Simulation summary

anatase cell of 16 TiO2 units with 1 Gd and 1 Ta occupying Ti positions, lowest arrangement found, stress-free, space group P1, the ideal anatase cell's axes a ≤ b, single domain at 0 K and fixed strain by r2SCAN+rVV10 with PBEsol's Born charges and ε∞ (remark: this method missed its lab check; seems to include a switch that may be irreversible; the cell is polar, so this may be a frozen ferroelectric's response) → permittivity between fields of ±1 MV/cm (along b) 81.2, polarization induced by 1 MV/cm (along b, in the stiffer sense) 4.71 μC/cm², energy density stored at 1 MV/cm (along b, in the stiffer sense) 2.33 J/cm³, polarization induced by 1 MV/cm (along b, in the softer sense) 9.49 μC/cm², energy density stored at 1 MV/cm (along b, in the softer sense) 2.82 J/cm³
amorphous phase of In-Ga-Zn-O with 2:1:2 cation stoichiometry, O atom (bonded to 3 In and 1 Zn; 3.87 Å from the defect) at two interstitial H from a split H2 (charge 0; as one H on metal and a hydroxyl; the metals nearest to either H are Zn at 1.6 Å, In at 2.7 Å, In at 2.8 Å, Zn at 2.8 Å and In at 3.1 Å) by LAK on r2SCAN geometries (remark: such values missed their lab check; a learned potential made the glass) → quadrupole coupling C_Q of ¹⁷O 2.11 MHz
CH3CH(C)NCHCNC(CH2)CH2* → CH3CH(C)NCHCNC(CH)CH2* + H* on Ni(111) by harmonic transition-state theory on RPBE//rev-vdW-DF2 → log10 of the backward rate constant in s⁻¹ (300 °C, per site at unit coverages) 7.5
c-Si, defect pair of Se at a substitutional site and B at a substitutional site, charge 0, spin 1/2, about Cs symmetry, nucleus: Si with 3 Si at 2.34 to 2.35 Å and 1 Se at 2.51 Å, 4.02 Å from the atom with the most spin by r2SCAN on HSE06 geometries (remark: probably depends on the cell's size; the isotropic part lacks core polarization) → isotropic ²⁹Si hyperfine coupling a -26.4 MHz, axial ²⁹Si hyperfine coupling b (A∥ = a + 2b) -10.2 MHz
β-Si3N4, defect pair of a Si-on-N antisite and C on the N site, charge -1, spin 1/2, on the N site with 3 Si at a mean 1.73 Å and the N site with 3 Si at a mean 1.73 Å, about C1 symmetry, nucleus: Si with 3 N at 1.74 to 1.79 Å and 1 C at 1.86 Å, 2.79 Å from the atom with the most spin by DD-PBE0 on HSE06 geometries (remark: this charge is never the stable one; the isotropic part lacks core polarization) → isotropic ²⁹Si hyperfine coupling a -12.9 MHz, axial ²⁹Si hyperfine coupling b (A∥ = a + 2b) -4.72 MHz
Sc single atom on defective free-standing 1H-MoTe2 monolayer with one missing Mo atom, where it lands by r2SCAN+rVV10 → Bader charge of Sc 1.48 e, Hirshfeld moment of Sc 0.01 μB, net spin moment 1 μB, shortest Sc-Te distance 2.65 Å
bare RuO2(110), reaction Ti(NMe2)4 → Ti(NMe2)3* + NMe2* (dissociative adsorption), 1.18 nm² cell by rev-vdW-DF2//r2SCAN+rVV10 (remark: not checked against measurements; its electronic state is in doubt; other bonds change too; r2SCAN+rVV10's magnetism here may be an artefact) → reaction energy (from the separated reactants to the product) -2.86 eV
amorphous InGaZnO4, In atom (neighbours O at 2.02, 2.07, 2.22 and 2.22 Å; H at 1.74 Å; nearest metal Ga at 3.00 Å; 1.74 Å from the defect) at an O vacancy holding one H (charge -1; as H on metal; the missing O was bonded to 3 In; nearest metals In at 1.7 Å, In at 1.8 Å, In at 2.2 Å, Zn at 3.1 Å and In at 3.2 Å) by LAK on r2SCAN geometries (remark: such values missed their lab check, which had only other elements; a learned potential made the glass; it may ionize in a larger cell; metals trap two of the electrons, and in HSE06 such forms are almost never as stable as charge +1) → quadrupole coupling C_Q of ¹¹⁵In -291 MHz, field-gradient asymmetry η 0.72
magnesium impurity diffusion along the Σ7 [-111](321) STGB of FCC aluminum by DFT (PBEsol) (remark: the same calculation in r2SCAN missed its lab check) → segregation energy from its most stable site in bulk Al (negative if bound) -0.32 eV
amorphous phase of In-Ga-Zn-O with 3:2:1 cation stoichiometry, O atom (bonded to 2 In and 1 Ga; 3.98 Å from the defect) at interstitial H (charge +1; as a hydroxyl; nearest metals Zn at 2.3 Å, Ga at 2.4 Å, In at 2.6 Å, Ga at 3.0 Å and In at 3.0 Å) by DFT (r2SCAN) (remark: such values missed their lab check; a learned potential made the glass) → quadrupole coupling C_Q of ¹⁷O 5.43 MHz, field-gradient asymmetry η 0.31
perovskite SrHfO3 with 1 W for Hf and 1 Sr vacancy in 8 formula units, lowest arrangement found, stress-free, space group P1, pseudocubic axes a ≤ b ≤ c by r2SCAN+rVV10 (remark: this method missed its lab check; the cell is polar, so this may be a frozen ferroelectric's response) → soft-mode frequency along a 67 cm-1, soft-mode frequency along b 218 cm-1, soft-mode frequency along c 245 cm-1, soft-mode share of the ionic permittivity along a 0.14, soft-mode share of the ionic permittivity along b 0.09, soft-mode share of the ionic permittivity along c 0.07
SiHCl* → SiCl* + H* on Rh(100) by harmonic transition-state theory on r2SCAN+rVV10//rev-vdW-DF2 (remark: the same calculation in rev-vdW-DF2 missed its lab check on barriers; the saddle is mainly another motion than the bond's breaking) → log10 of the forward rate constant in s⁻¹ (200 °C) 8.6, log10 of the forward rate constant in s⁻¹ (300 °C) 9.3, log10 of the forward rate constant in s⁻¹ (400 °C) 9.8, log10 of the backward rate constant in s⁻¹ (300 °C, per site at unit coverages) -2.8
homogeneous gas-phase protolytic reaction between WOClI3 and HI producing WOI4 and HCl by CCSD(T)//ωB97X-D3(BJ) (remark: the same calculation in ωB97M-V missed its lab check on transition metals' reaction enthalpies) → reaction enthalpy at 298 K -0.4 kJ/mol
commensurately strained Al0.25Ga0.75N on (0001) GaN, N atom (bonded to 3 Ga at 1.87 to 1.98 Å and 1 Al at 1.94 Å; 3.3 Å from the defect's centre; 4.2 Å into the Al0.25Ga0.75N from the interface at the N face (000-1) of GaN) at an N vacancy (charge +3; 4.1 Å into the Al0.25Ga0.75N from the interface at the N face (000-1) of GaN) in a stack by PBEsol ΔSCF on HSE06 geometries (remark: atoms' shifts narrowly missed their lab check; one small model of the interface; the alloy is an ordered stand-in) → core-level N 1s binding-energy shift (relative to the same atom without the defect) 1.19 eV, initial-state part of the N 1s shift (relative to the same atom without the defect) 1.33 eV, final-state (screening) part of the N 1s shift (relative to the same atom without the defect) -0.14 eV
α-Al2O3 (space group R-3c), Nb on Al's site, charge -1, spin 3/2, about C3 symmetry, nucleus: O with 3 Al at 1.79 to 1.93 Å and 1 Nb at 2.11 Å, 2.11 Å from the atom with the most spin, mean of 3 alike by PBEsol on HSE06 geometries → isotropic ¹⁷O hyperfine coupling a 0.61 MHz, axial ¹⁷O hyperfine coupling b (A∥ = a + 2b) 1.81 MHz, quadrupole coupling eQVzz/h of ¹⁷O 2.01 MHz, net spin on the atom (in its Voronoi cell) 0.125 electrons
dissociation of adsorbed (CH3)2NNH2 into adsorbed CH3N(CH2)NH2 and H on Ru(0001) with 1.3 preadsorbed ethylbenzene molecules per nm², 1.59 nm² cell, PhEt: ethylbenzene by harmonic transition-state theory on rev-vdW-DF2 (remark: this method missed its lab check on clean surfaces' barriers; may be too fast, as any rise to the separated fragments isn't counted) → log10 of the forward rate constant in s⁻¹ (200 °C) 6.3, log10 of the forward rate constant in s⁻¹ (300 °C) 7.4, log10 of the forward rate constant in s⁻¹ (400 °C) 8.2
wurtzite GaN (space group P63mc), Mn on Ga's site next to interstitial Be, charge +2, spin 2, about Cs symmetry, nucleus: Mn with 4 N at 1.93 to 2.21 Å, part of the defect and with the most spin by hybrid DFT (HSE06) → net spin on the atom (in its Voronoi cell) 3.891 electrons, net s spin on the atom (in its PAW sphere) 0.031 electrons, net p spin on the atom (in its PAW sphere) 0.042 electrons, net d spin on the atom (in its PAW sphere) 3.721 electrons
α-cristobalite SiO2(101) with 4.9 single silanols per nm², reaction O-H* + Sn(iPr)(NMe2)3 → O-Sn(iPr)(NMe2)2* + HNMe2 (first ligand exchange), 1.63 nm² cell by HSE06-D3(BJ)//r2SCAN+rVV10 with a ωB97M-V cluster correction (remark: not checked against measurements) → adsorption energy before reaction (negative if bound) -1.36 eV
cubic diamond (C), W at a substitutional site, charge 0, spin 1, about Td symmetry, nucleus: W with 12 C at 1.86 to 2.59 Å, part of the defect and with the most spin by r2SCAN on HSE06 geometries → net spin on the atom (in its Voronoi cell) 1.309 electrons
initially bare Si0.5Ge0.5(100)-p(2×2) with buckled dimers after adsorption of 9.8 Cl per nm², reaction HCl(g) → Cl(surface) + 1/2 H2(g), 1.23 nm² cell by rev-vdW-DF2//r2SCAN+rVV10 (remark: r2SCAN+rVV10 missed its lab check on metals; a rebuilt layer, which a real surface needn't reach; one random arrangement of the alloy) → mean reaction energy (from zero up to this coverage) -1.19 eV
hydroxylated β-phase Ga2O3(010) surface, with terminal and bridging OH densities of 5.8 and 5.8 nm⁻², reaction O-H* + SiH3(NiPr2) → O-SiH3* + HNiPr2 (first ligand exchange), 1.37 nm² cell by r2SCAN+rVV10 (remark: this method missed its lab check on barriers; other bonds change too) → activation barrier (from the adsorbed state) 0.37 eV, transition-state energy (relative to the separated reactants) -0.47 eV, reverse barrier (from the adsorbed products) 0.76 eV, overall barrier (largest rise from any state to a later one, desorption included) 0.54 eV
third intermediate in the aqueous oxidation of the Al-P bond of AlCl2(H2O)-PH2 (a cluster model of AlP) by H2O2, 3 further explicit waters, etchant at 1 mol/L, multistep oxidation; at this point: with the bond whole and a new group other than water on the metal by ωB97M-V/SMD//B3LYP-D4 → Al-P Wiberg bond order (bond to the leaving group) 0.46, intrinsic atomic orbital charge on the central Al 1.08 e, intrinsic atomic orbital charge on the leaving P 0.23 e
aqueous cleavage of the Si-Si bond of Si(OH)2-Si on an edge of a ten-atom silicon cage capped with H, as on a (100) face (a cluster model of silicon), by OH⁻ with N(CH3)4⁺, 3 further explicit waters, etchant at 1 mol/L, its parts already together, associative path by ωB97M-V/SMD//B3LYP-D4 (remark: this method missed its lab check) → Gibbs energy barrier at 25 °C (largest rise from the reactants or any minimum reached first) 56.3 kJ/mol, log10 of the Eyring rate per bond in s⁻¹ (25 °C, 1 mol/L of preassociated etchant) 2.9
first intermediate in the aqueous cleavage of the Si-N bond of Si(CH3)(NH2)2-NHSiH3 (a cluster model of SiCN) by two HF, 3 further explicit waters, etchant at 1 mol/L, its parts already together, associative path; at this point: adduct by ωB97M-V/SMD//B3LYP-D4 → Si-N Wiberg bond order (bond to the leaving group) 0.73, intrinsic atomic orbital charge on the central Si 1.71 e, intrinsic atomic orbital charge on the leaving N -1.16 e, Si-F Wiberg bond order (new bond) 0.47
monoclinic ZrO2 (space group P21/c), Ti on Zr's site next to interstitial O, charge +1, spin 1/2, about C1 symmetry, nucleus: O with 3 Zr at 2.06 to 2.14 Å and 1 O at 2.27 Å, 2.27 Å from the atom with the most spin by hybrid DFT (HSE06) → isotropic ¹⁷O hyperfine coupling a -22.8 MHz, axial ¹⁷O hyperfine coupling b (A∥ = a + 2b) -21.7 MHz, quadrupole coupling eQVzz/h of ¹⁷O -1.19 MHz, field-gradient asymmetry η 0.60, net spin on the atom (in its Voronoi cell) 0.125 electrons, net s spin on the atom (in its PAW sphere) 0.004 electrons
two-layer CdCl2 in antiparallel alignment with one layer translated half the way from AbC AcB to AbC BaC stacking, sites lettered from the bottom, anions in capitals by HSE06-D3(BJ) on r2SCAN+rVV10 geometries (remark: not checked against measurements; sensitive to the layer spacing, which this method didn't relax) → energy relative to AbC AcB stacking 14.81 meV per unit cell
HfSSe/ZrS2 heterobilayer, HfSSe top layer (S-Hf-Se from below) offset by 5/6 of the cell's long diagonal from AbC CaB stacking, sites lettered from the bottom, anions in capitals, strained to a common lattice, AbC AbC is at 1/3 by r2SCAN+rVV10 (remark: not checked against measurements) → energy relative to AbC AbC stacking 50.54 meV per unit cell, interlayer spacing between the facing atomic planes 3.372 Å, electrostatic potential step (vacuum above minus below) -23.2 mV
the gas-phase protolysis GeCl4 + HN(CH3)2 → GeCl3N(CH3)2 + HCl by r2SCAN-D4//ωB97X-D3(BJ) (remark: the same calculation in ωB97M-V missed its lab check on activation energies; the saddle lies below the separated products) → activation enthalpy at 298 K (from separated reactants, singlet path) 15.2 kJ/mol
rhombohedral Bi2Te3 (space group R-3m), Ni on the Bi site by r2SCAN+rVV10 with HSE06 band edges (remark: a charge may not be stable; this method missed its lab check) → highest stable charge 1 e
O-assisted conversion of cod* into cyclo[CH2CH2CHCHCH2CHCHCH]* + OH* on Pt(111), cod: 1,5-cyclooctadiene by optB88-vdW//rev-vdW-DF2 (remark: not checked against measurements) → reaction energy (each species adsorbed separately) -0.24 eV
amorphous phase of In-Ga-Zn-O with 1:4:1 cation stoichiometry, 16 O atoms (those within 4 Å of the defect) at an O vacancy holding one H (charge -1; as H on metal; the missing O was bonded to 2 Ga; nearest metals Ga at 1.9 Å, Ga at 2.3 Å, Zn at 2.6 Å, Ga at 2.9 Å and Zn at 3.0 Å) by DFT (r2SCAN) (remark: not checked against measurements; a learned potential made the glass; metals trap two of the electrons, and in HSE06 such forms are almost never as stable as charge +1; without the cell's charged background, about 0.2 eV higher per unit of positive charge) → mean initial-state O 1s binding-energy shift (relative to the same atoms without the defect) -0.15 eV
BN (space group F-43m), Mn on the B site, charge +1, spin 1/2, about D2d symmetry, nucleus: B with 4 N at 1.56 to 1.57 Å, 3.62 Å from the atom with the most spin, mean of 2 alike by hybrid DFT (HSE06) (remark: in a test radical the isotropic part was over 25% off the all-electron value) → principal ¹¹B hyperfine value (smallest in size) -0.26 MHz, principal ¹¹B hyperfine value (middle in size) -0.29 MHz, principal ¹¹B hyperfine value (largest in size) 1.61 MHz, core-polarization part of the isotropic ¹¹B hyperfine coupling 0.00 MHz